Computed values

* lithium orthothiostannate (I222): PBEsol D_calc 2.53 g/cc [lab value: Li4SnS4 (orthorhombic, Pnma): density 2.552 g/cm³ (X-ray density)]